Computed values

crystal, symmetry, case, theory, remark, result, observed
MgZn2O3, P3m1, "Cu substitutional on Zn (Cu_Zn) (site 1 of 2), substitution level 1/8", PBE+U+D3, -, total spin magnetic moment of the cell 1 Bohr magnetons; maximum site-projected spin moment 0.561 Bohr magnetons, -
CdZnSn2O6, R3, "neutral Zn vacancy, 40-atom cell", PW91, -, total spin magnetic moment of the cell 2 Bohr magnetons; maximum site-projected spin moment 0.161 Bohr magnetons, -
CdI2-type platinum dioxide, -, "2D slab, thickness of 2 layers", PBE+D3(BJ), -, cleavage energy E_cl 0.51 J/m², -
β-lithium orthovanadate, -, "neutral missing Li atom (Va_Li) (site 1 of 2), simulation box of 32 atoms", DFT-PBEsol, -, average displacement of first-nearest-neighbor atoms away from the defect site 0.159 angstrom; maximum atomic displacement in the host lattice 0.275 angstrom, -
IrNi2Au, Pmmm, "(110) surface, 4.3 Å film", DFT (LDA), -, D(E) averaged from about 0.2 eV below to about 0.2 eV above E_F 1.682 states/eV per atom; spin polarization around the Fermi energy -17.29 %; maximum site-projected spin moment 0.596 Bohr magnetons, -
In2GaAlAs4, I-4, "Sn substitutional on Al (Sn_Al), substitution level 1/4", PBE+D3(BJ), doubtful: the cell isn't fully relaxed, energy of substitution 1.38 eV, -
hexagonal GaTe, P63/mmc, "sheet, 1 layer", r2SCAN+D3(BJ), -, formation energy from the elements -0.37 eV/atom, -
Ca2Au2Pb, P4/mbm, "In substitutional on Pb (In_Pb), substitution level 1/6", DFT-PBE, doubtful: it includes the strain energy of another functional's geometry, energy of substitution -0.11 eV, -
InGaAlAs3, P3m1, -, HSE06@PBE, -, theoretical smallest valence-to-conduction band gap at the same k-point 0.899 eV, -
titanium monosilicide (TiSi), Cmmm, "(010)-oriented surface, t_film = 10.5 Å", WC, doubtful: it includes the strain energy of another functional's geometry, γ_surf 1.36 J/m², -
ε-tantalum nitride(10-10) slab, P-62m, t_film = 7.4 Å, DFT-PBE, doubtful: it includes the strain energy of another functional's geometry, γ_surf 2.77 J/m², -
fcc cobalt(311) slab, -, t_film = 10.4 Å, DFT (LDA), doubtful: it includes the strain energy of another functional's geometry, γ_surf 3.27 J/m², "Co (Fm-3m): mean surface energy 1.95 J/m² (solid-vapour, near melting point)"